PtCuGaZn (space group F-43m) | r2SCAN | calculated density: 11.90 g/cm3 | mean nearest-neighbor separation: 2.613 Å | lattice constant a: 6.034 Å | mean bond length between the Zn site and its 8 nearest neighbours: 2.613 Å
SrIn2As2 (space group R-3m) | r2SCAN | calculated density: 5.423 g/cm3 | mean nearest-neighbor separation: 2.811 Å | lattice constant a: 4.260 Å | unit-cell edge length c: 27.30 Å | mean bond length between the In site and its 4 nearest neighbours: 2.740 Å
C10H10Au2Cl2N2S2 (space group P-1) | HSE06+D3 | calculated density: 2.959 g/cm3 | mean nearest-neighbor separation: 1.294 Å | lattice constant a: 8.891 Å | b: 9.341 Å | unit-cell edge length c: 10.00 Å | mean bond length between the S site and its 2 nearest neighbours: 1.706 Å
GaB5N4P2 (space group P-6m2) | r²SCAN+rVV10 | calculated density: 2.690 g/cm3 | mean nearest-neighbor separation: 1.687 Å | lattice constant a: 2.894 Å | unit-cell edge length c: 20.58 Å | mean bond length between the Ga site and its 3 nearest neighbours: 1.671 Å
SrTa2Nb2O11 (space group Cm) | HSE06 | calculated density: 5.353 g/cm3 | mean nearest-neighbor separation: 1.893 Å | lattice constant a: 9.747 Å | b: 5.762 Å | unit-cell edge length c: 9.498 Å | angle between the a and c axes of the conventional cell: 109.3 degrees
ordered NbPtSe2.5Te1.5 (space group Pm) | rev-vdW-DF2 | calculated density: 8.095 g/cm3 | mean nearest-neighbor separation: 2.592 Å | lattice constant a: 6.113 Å | b: 3.670 Å | unit-cell edge length c: 12.59 Å | angle between the a and c axes of the conventional cell: 100.6 degrees
HfNbCS (space group P63mc) | r2SCAN | calculated density: 9.199 g/cm3 | mean nearest-neighbor separation: 2.339 Å
Ca3In2O5Se (space group P4/mmm) | PBEsol | calculated density: 4.756 g/cm3 | mean nearest-neighbor separation: 2.307 Å | lattice constant a: 4.100 Å | unit-cell edge length c: 10.57 Å | mean first-shell distance ⟨R⟩ for the Ca site: 2.783 Å
HfPdPtAl (space group F-43m) | r2SCAN | calculated density: 12.87 g/cm3 | mean nearest-neighbor separation: 2.770 Å | lattice constant a: 6.397 Å | mean bond length between the Pt site and its 8 nearest neighbours: 2.770 Å
Cu2GeSSe2 (space group Cmc21) | r2SCAN | calculated density: 5.288 g/cm3 | mean nearest-neighbor separation: 2.300 Å | lattice constant a: 11.58 Å | b: 6.660 Å | unit-cell edge length c: 6.348 Å | mean bond length between the Cu site and its 4 nearest neighbours: 2.377 Å
Ca3GdNP2 (space group Immm) | PBEsol | calculated density: 3.820 g/cm3 | mean nearest-neighbor separation: 2.517 Å | lattice constant a: 4.538 Å | b: 4.598 Å | unit-cell edge length c: 14.73 Å | mean bond length between the Gd site and its 2 nearest neighbours: 2.299 Å
BeMg2SeTe2 (space group Imm2) | HSE06 | calculated density: 3.997 g/cm3 | mean nearest-neighbor separation: 2.468 Å | lattice constant a: 4.165 Å | b: 12.90 Å | unit-cell edge length c: 6.057 Å | mean bond length between the Mg site and its 4 nearest neighbours: 2.718 Å
Ti6CrMn5 (space group Cmmm) | r2SCAN (remark: doubtful) | calculated density: 6.013 g/cm3 | mean nearest-neighbor separation: 2.607 Å | lattice constant a: 4.306 Å | b: 12.91 Å | unit-cell edge length c: 6.098 Å | mean bond length between the Mn site and its 8 nearest neighbours: 2.641 Å
C6N4 (space group P-43m) | HSE06+D3 | calculated density: 3.335 g/cm3 | mean nearest-neighbor separation: 1.419 Å | lattice constant a: 5.034 Å | minimum distance from C to any other atom: 1.417 Å
TlYbSe2 (space group P63/mmc) | HSE06 | calculated density: 7.895 g/cm3 | mean nearest-neighbor separation: 2.949 Å | lattice constant a: 4.085 Å | unit-cell edge length c: 15.58 Å | mean bond length between the Tl site and its 6 nearest neighbours: 3.324 Å
BaZnBiH (space group P3m1) | PBEsol | calculated density: 7.260 g/cm3 | mean nearest-neighbor separation: 2.209 Å | lattice constant a: 4.606 Å | unit-cell edge length c: 5.138 Å | mean bond length between the Ba site and its 3 nearest neighbours: 2.685 Å